K<sub>2</sub>CuO<sub>2</sub>(1 0 0) surface in No. 139, film thickness 7.7 Å / DFT-PBEsol / E<sub>surf</sub> 0.42 J/m²